DFT (PBEsol) gives a (001) slab of MnO$_{2}$ (Fd$\bar{3}$m, cubic) (thickness t = 8.0 Å) (remark: not the ground state) a specific surface energy of 1.12 J/m².